Calculated properties

aqueous [Sn(C6H5O7)(OH)3]²⁻, octahedral, singlet, ligand bound by 1 alcohol O and 2 carboxyl O, protonated at carboxyl O; ligand, in any protonation state: citrate; ωB97M-V/SMD//B3LYP-D4 with no outer waters; Wiberg bond order from Sn to the ligand's alcohol O: 0.44; lowest Sn–O(carboxyl) Wiberg bond index: 0.35; greatest Wiberg BO of any Sn–O(carboxy) bond: 0.36; Sn–OH Wiberg bond index (min): 0.57; highest Wiberg bond index (WBI) between Sn and a hydroxide ligand: 0.58
In-Ga-O in the amorphous phase (In:Ga at. ratio 1:1), O atom (bonded to 3 In; 3.53 Å from the defect) at an O vacancy holding one H (charge -1; as H on metal; the missing O was bonded to 3 In and 1 Ga; nearest metals Ga at 1.5 Å, In at 2.4 Å, In at 2.4 Å, In at 2.5 Å and Ga at 3.6 Å); LAK on r2SCAN geometries (remark: such values missed their lab check; a learned potential made the glass; it may ionize in a larger cell; metals trap two of the electrons, and in HSE06 such forms are almost never as stable as charge +1); electric quadrupole coupling constant C_Q of the O-17 nucleus: 2.91 MHz